r²SCAN predicts that zinc-blende CdS (space group F-43m) has an elastic Debye temperature θD of 217.9 K. In experiments on CdS (P63mc), the Debye temperature is 219 K.
GGA-PBEsol gives tetragonal AlV3 (space group P4/mmm) an elastic Debye temperature θD of 522.7 K.
r²SCAN gives Rh5Cu3 (space group Cmmm) an elastic Debye temperature θD of 395.8 K.
HSE predicts that orthorhombic ZrLuSi2 (space group Amm2) has an elastic Debye temperature θD of 426.0 K.
GGA-PBEsol gives tetragonal PbK2Br6 (space group I4/m) an elastic Debye temperature θD of 107.0 K.
GGA-PBEsol gives rhombohedral InLuSe2 (space group R-3m) an elastic Debye temperature θD of 215.3 K.
HSE gives orthorhombic Sn3Cu2Ni2 (space group Amm2) an elastic Debye temperature θD of 279.6 K.
GGA-PBEsol gives monoclinic Al3Y2Si2 (space group C2/m) an elastic Debye temperature θD of 520.0 K.